HISS+SOC run on CsGaCl3 (P-1), (010) surface, 19.9 Å film finished: calculated min. direct gap = 5.558 eV
HSE06 run on BaNiO2 (Cmcm), (100) face, 8.4 Å slab finished: calculated min. direct gap = 1.396 eV
HSE06 run on CsRbPdSe2 (Imm2), (010) face, 7.6 Å slab finished: calculated min. direct gap = 2.239 eV
r2SCAN+D3(BJ)+SOC run on Hf2PtSe3Te3 (Cm), sheet, thickness of 2 layers (remark: doubtful: the cells may differ in a second way, such as a distortion that only some of them made, so their differences needn't come from the stated change) finished: calculated min. direct gap = 0.330 eV